Calculated properties

compound	space group	system	method	remark	result	experiment
cubic GeSe	-	-	PBEsol	-	polycrystalline shear modulus in the Voigt-Reuss-Hill approximation 50.16 GPa; Young's modulus (Voigt–Reuss–Hill average) 120.7 GPa; C11 190.2 GPa; C12 6.46 GPa; C44 32.63 GPa; ν_VRH 0.203	-
FeCo2Ni	#25	-	MEAM (force field)	-	polycrystalline shear modulus in the Voigt-Reuss-Hill approximation 80.78 GPa; Young's modulus (Voigt–Reuss–Hill average) 214.3 GPa; ν_VRH 0.326; isotropic aggregate VP 6.043 km s⁻¹; S-wave velocity of the polycrystalline material 3.069 km s⁻¹; ΘD (elastic) 457.1 K	-
CsCdCl3	R3m	on the lattice of CsGeCl3	PBEsol	-	polycrystalline shear modulus in the Voigt-Reuss-Hill approximation 14.23 GPa; Young's modulus (Voigt–Reuss–Hill average) 36.67 GPa; C11 47.30 GPa; C12 18.97 GPa; C13 20.47 GPa	-
zinc-blende HfC	F-43m	-	PET-OMAD-S (machine-learned potential)	-	polycrystalline shear modulus in the Voigt-Reuss-Hill approximation 42.56 GPa; Young's modulus (Voigt–Reuss–Hill average) 117.2 GPa; C11 196.1 GPa; C12 139.3 GPa; C44 55.84 GPa; ν_VRH 0.377	HfC (Fm-3m): Young's modulus = 460 GPa; HfC (cubic, Fm-3m): Poisson's ratio = 0.18; HfC (rock salt, Fm-3m): shear modulus = 179 GPa
ordered In0.5Al0.25Ga0.25Sb0.75As0.25	#8	-	PET-OMat-S (machine-learned potential)	-	polycrystalline shear modulus in the Voigt-Reuss-Hill approximation 23.62 GPa; Young's modulus (Voigt–Reuss–Hill average) 60.12 GPa; ν_VRH 0.273; HV (empirical estimate) 3.566 GPa; isotropic aggregate VP 3.863 km s⁻¹; S-wave velocity of the polycrystalline material 2.159 km s⁻¹	-
Tl2Ga2SbBi3	Pm	-	MACE-MPA-0 (machine-learned potential)	-	polycrystalline shear modulus in the Voigt-Reuss-Hill approximation 5.10 GPa; Young's modulus (Voigt–Reuss–Hill average) 14.42 GPa; ν_VRH 0.414; isotropic aggregate VP 1.983 km s⁻¹; S-wave velocity of the polycrystalline material 0.760 km s⁻¹; ΘD (elastic) 82.14 K	-
RuPtO4	Cmmm	-	SevenNet-0 (machine-learned potential)	-	polycrystalline shear modulus in the Voigt-Reuss-Hill approximation 57.69 GPa; Young's modulus (Voigt–Reuss–Hill average) 161.0 GPa	-
AlGa2P2As	#44	-	PET-MAD-S 1.6 (machine-learned potential)	-	polycrystalline shear modulus in the Voigt-Reuss-Hill approximation 45.64 GPa; Young's modulus (Voigt–Reuss–Hill average) 113.4 GPa	-
BaPbSn2O6	#123	-	PBE	-	polycrystalline shear modulus in the Voigt-Reuss-Hill approximation 82.67 GPa; Young's modulus (Voigt–Reuss–Hill average) 207.0 GPa; C11 249.7 GPa; C12 85.36 GPa; C13 81.96 GPa	-
monoclinic InSe	C2/m	-	r2SCAN+D3(BJ)-ATM	doubtful: it relaxed to a cell whose proportions differ from the given one's by over 8%	polycrystalline shear modulus in the Voigt-Reuss-Hill approximation 16.82 GPa; Young's modulus (Voigt–Reuss–Hill average) 41.92 GPa; ΔE relative to R3m 21.06 meV per atom; ν_VRH 0.246	-
Sn2Ge5Si5	#6	-	MACE-MPA-0 (machine-learned potential)	-	polycrystalline shear modulus in the Voigt-Reuss-Hill approximation 33.85 GPa; Young's modulus (Voigt–Reuss–Hill average) 87.81 GPa	-
hexagonal graphite (C)	-	-	GFN1-xTB (tight binding)	-	polycrystalline shear modulus in the Voigt-Reuss-Hill approximation 110.4 GPa; Young's modulus (Voigt–Reuss–Hill average) 275.2 GPa; energy relative to the R-3m (form 1) phase -1.04 meV per atom; ν_VRH 0.246	shear modulus = 9.7 GPa (graphite, polycrystal, 298 K, isotropic graphite, extrapolated to zero porosity), Young's modulus = 1000 GPa (graphite, single crystal, whisker, tensile modulus along whisker axis), Poisson's ratio = 0.31 (graphite, polycrystal, 298 K, isotropic graphite, extrapolated to zero porosity)
HgSnCO	#160	-	PBE	-	polycrystalline shear modulus in the Voigt-Reuss-Hill approximation 45.61 GPa; Young's modulus (Voigt–Reuss–Hill average) 118.4 GPa; C11 164.3 GPa; C12 58.64 GPa; C13 57.73 GPa; C33 208.9 GPa	-
WReO6	#123	-	PET-MAD-S 1.6 (machine-learned potential)	-	polycrystalline shear modulus in the Voigt-Reuss-Hill approximation 125.9 GPa; Young's modulus (Voigt–Reuss–Hill average) 321.4 GPa; C11 622.2 GPa; C12 57.72 GPa; C13 50.37 GPa; C33 596.0 GPa	-
Ta2Cr3CN4	#38	-	PET-OMat-S (machine-learned potential)	-	polycrystalline shear modulus in the Voigt-Reuss-Hill approximation 197.9 GPa; Young's modulus (Voigt–Reuss–Hill average) 485.8 GPa; ν_VRH 0.227; isotropic aggregate VP 7.336 km s⁻¹; S-wave velocity of the polycrystalline material 4.358 km s⁻¹; ΘD (elastic) 682.3 K	-
NiFe2	#225	-	PET-OMat-S (machine-learned potential)	-	polycrystalline shear modulus in the Voigt-Reuss-Hill approximation 1.98 GPa; Young's modulus (Voigt–Reuss–Hill average) 5.91 GPa; C11 125.2 GPa; C12 119.2 GPa; C44 1.49 GPa; ν_VRH 0.492	-
ordered In0.25Ga0.75Te	#156	-	PBE+D3(BJ)	-	polycrystalline shear modulus in the Voigt-Reuss-Hill approximation 16.38 GPa; Young's modulus (Voigt–Reuss–Hill average) 40.62 GPa; C11 65.51 GPa; C12 19.35 GPa; C13 11.69 GPa	-
SbScSe2Te	#160	-	PBE+D3(BJ)	-	polycrystalline shear modulus in the Voigt-Reuss-Hill approximation 26.30 GPa; Young's modulus (Voigt–Reuss–Hill average) 64.87 GPa; C11 85.73 GPa; C12 24.07 GPa; C13 22.58 GPa	-
B2NP	#187	-	GFN1-xTB (tight binding)	doubtful: it relaxed to a cell whose proportions differ from the given one's by over 8%	polycrystalline shear modulus in the Voigt-Reuss-Hill approximation 18.13 GPa; Young's modulus (Voigt–Reuss–Hill average) 51.49 GPa; C11 402.6 GPa; C12 392.1 GPa; C13 12.01 GPa; C33 30.64 GPa	-
Ga2Ge4O11	#2	-	MACE-MPA-0+D3(BJ) (machine-learned potential)	-	polycrystalline shear modulus in the Voigt-Reuss-Hill approximation 27.63 GPa; Young's modulus (Voigt–Reuss–Hill average) 67.56 GPa; ν_VRH 0.223	-
WSiAs	#129	-	PET-OMAD-S (machine-learned potential)	-	polycrystalline shear modulus in the Voigt-Reuss-Hill approximation 75.28 GPa; Young's modulus (Voigt–Reuss–Hill average) 197.9 GPa; C11 212.4 GPa; C12 163.7 GPa; C13 133.4 GPa; C33 330.9 GPa	-
In2AlSb3	#44	-	r2SCAN	-	polycrystalline shear modulus in the Voigt-Reuss-Hill approximation 25.60 GPa; Young's modulus (Voigt–Reuss–Hill average) 65.08 GPa; ν_VRH 0.271; HV (empirical estimate) 3.865 GPa; isotropic aggregate VP 3.962 km s⁻¹	-
ordered InP0.25As0.75	#7	-	PET-MAD-S 1.6 (machine-learned potential)	-	polycrystalline shear modulus in the Voigt-Reuss-Hill approximation 25.17 GPa; Young's modulus (Voigt–Reuss–Hill average) 65.91 GPa; highest Γ-point phonon frequency of the simulation cell 303.6 cm⁻¹; energy relative to the Pmm2 ordering 0.060 meV per atom	-
Sr2InTaO6	#123	-	MACE-MPA-0 (machine-learned potential)	-	polycrystalline shear modulus in the Voigt-Reuss-Hill approximation 73.89 GPa; Young's modulus (Voigt–Reuss–Hill average) 189.9 GPa; C11 296.3 GPa; C12 80.97 GPa; C13 78.22 GPa; C33 259.4 GPa	-
willemite-II Si3N4	-	-	LDA	-	polycrystalline shear modulus in the Voigt-Reuss-Hill approximation 151.4 GPa; Young's modulus (Voigt–Reuss–Hill average) 381.0 GPa; ΔE relative to P63/m 67.48 meV per atom	Si3N4 (phase not stated): shear modulus = 119 GPa, Young's modulus = 300 GPa (ceramic, hot pressed)
YScAl2N4	#12	-	PET-OMAD-S (machine-learned potential)	-	polycrystalline shear modulus in the Voigt-Reuss-Hill approximation 111.9 GPa; Young's modulus (Voigt–Reuss–Hill average) 281.1 GPa; ν_VRH 0.256; isotropic aggregate VP 8.432 km s⁻¹; S-wave velocity of the polycrystalline material 4.829 km s⁻¹; ΘD (elastic) 728.3 K	-
ordered Ge2.5Sn0.5N4	#82	-	PET-MAD-S 1.6 (machine-learned potential)	-	polycrystalline shear modulus in the Voigt-Reuss-Hill approximation 93.90 GPa; Young's modulus (Voigt–Reuss–Hill average) 241.3 GPa; C11 262.6 GPa; C12 152.7 GPa; C13 151.7 GPa; C33 249.0 GPa	-
ordered Ta1.5Nb1.5Ga	#25	-	MACE-MPA-0 (machine-learned potential)	-	polycrystalline shear modulus in the Voigt-Reuss-Hill approximation 63.63 GPa; Young's modulus (Voigt–Reuss–Hill average) 163.3 GPa	-
rock-salt ZnO	Fm-3m	-	PBE+D3(BJ)	-	polycrystalline shear modulus in the Voigt-Reuss-Hill approximation 68.23 GPa; Young's modulus (Voigt–Reuss–Hill average) 181.5 GPa; relative energy vs. the wurtzite polymorph 103.8 meV per atom	ZnO (P63mc): Young's modulus = 120 GPa (303 K); ZnO (zincite, P63mc): shear modulus = 46.8 GPa (298 K, isotropic average)
NbSiC2	#186	-	PET-OMAD-S (machine-learned potential)	-	polycrystalline shear modulus in the Voigt-Reuss-Hill approximation 76.49 GPa; Young's modulus (Voigt–Reuss–Hill average) 202.8 GPa; C11 327.3 GPa; C12 116.3 GPa; C13 118.0 GPa; C33 392.9 GPa	-
TlGa3AlN5	#160	-	PET-MAD-S 1.6+D3(BJ) (machine-learned potential)	-	polycrystalline shear modulus in the Voigt-Reuss-Hill approximation 89.18 GPa; Young's modulus (Voigt–Reuss–Hill average) 228.8 GPa; C11 316.9 GPa; C12 107.2 GPa; C13 86.44 GPa; C33 389.6 GPa	-
LiBiO3	#167	at the lattice parameters of LiNbO3	PBEsol	-	polycrystalline shear modulus in the Voigt-Reuss-Hill approximation 69.47 GPa; Young's modulus (Voigt–Reuss–Hill average) 186.6 GPa; C11 313.1 GPa; C12 172.2 GPa; C13 153.4 GPa	-